DFT results

orthorhombic Pt2B(010) surface [Fddd, No. 70] (8.6 Å film) was studied in r2SCAN+SOC, where its WF equals 5.39 eV.

Within DFT-PBEsol, tetragonal Hf2Ge(101) surface [I4/mcm, No. 140] (10.2 Å film) is found to have a WF of 3.62 eV.

CrB-type YGe(100) surface [Cmcm, No. 63] (8.5 Å film) was studied in r2SCAN+rVV10, where its WF equals 3.92 eV.

tetragonal Hf3Te(110) surface [I-4, No. 82] (7.9 Å film) was studied in optB86b-vdW, where its WF equals 3.99 eV.

Within DFT (LDA), trigonal YSc2S3(10-10) surface [P-3m1, No. 164] (6.4 Å film) is found to have a WF of 3.95 eV.

Within hybrid DFT (HSE06), tetragonal MoNi8(100) surface [I4/mmm, No. 139] (3.7 Å film) (remark: doubtful) is found to have a WF of 4.46 eV.

Within hybrid DFT (HSE06), tetragonal SrSc2In3(101) surface [P4/mmm, No. 123] (10.4 Å film) is found to have a WF of 3.39 eV.

orthorhombic InAlAsSb(100) surface [Pmmn, No. 59] (17.5 Å film) was studied in hybrid DFT (HSE06), where its WF equals 4.13 eV.

Within DFT-PBEsol, the (110) surface of Pd2NiAu3Sn6 [C2/m] (8.1 Å film) is found to have a WF of 4.46 eV.

Within hybrid DFT (HSE06), tetragonal TaNb2Mo5(100) surface [I4/mmm, No. 139] (6.7 Å film) is found to have a WF of 4.68 eV.

Within SOGGA, hexagonal LaAg2Sn(10-10) surface [P63/mmc, No. 194] (12.4 Å film) is found to have a WF of 3.21 eV.

hexagonal Ni2Cu3Al3(10-10) surface [P-62m, No. 189] (5.6 Å film) was studied in DFT (r2SCAN), where its WF equals 4.57 eV.

Within hybrid DFT (HSE06), a (100)-oriented film of PtPdZn4 (about 8 Å thick (on the ordered crystal's own axes), with Cd for the outermost Zn) is found to have a WF of 3.53 eV.

The (001) surface of RuAsTe [P21/c] (8.8 Å film) was studied in DFT-PBEsol, where its WF equals 4.59 eV.

Within DFT-PBEsol, the (110) surface of Au4Si [C2221] (14.0 Å film) is found to have a WF of 5.07 eV.

tetragonal Ti2Ir(100) surface [I4/mmm, No. 139] (7.6 Å film) was studied in DFT (r2SCAN), where its WF equals 3.82 eV.